{"compound": "nitrogen substituting for oxygen near the interface of amorphous HfO2 on amorphous InGaZn4O7", "system": "z = 4.0 Å into a-InGaZn4O7 (z = 0 at interface 2), bonding neighbors: 1 Ga, 2 Zn", "method": "HISS", "remark": "one site in one model; a metastable level in HSE06; the glass itself may hold the carrier; not converged with the cell's size; the same calculation in HSE06 missed its lab check", "(+2/+1) charge transition level above the a-InGaZn4O7 VBM [eV]": 2.81}
{"compound": "interstitial C near the interface of amorphous Al2O3 on amorphous InGaZn4O7", "system": "3.5 Å into the amorphous InGaZn4O7 from interface 2, bonded to 3 O at charge +4, bonded to 1 In + 2 O at charge +2", "method": "HISS", "remark": "one site in one model; a metastable level in HSE06; includes a wider rearrangement of the stack; the same calculation in HSE06 missed its lab check", "(+3/+2) charge transition level above the a-InGaZn4O7 VBM [eV]": 1.03}